First-principles data

At the hybrid DFT (HSE06) level, PbNa2GeTeSe3 (Cm) (remark: doubtful: it includes the strain energy of another functional's geometry) shows a mixing enthalpy with respect to Cm Na2PbGeSe4 and Cm Na2PbGeTe4 of -1.950 meV per atom.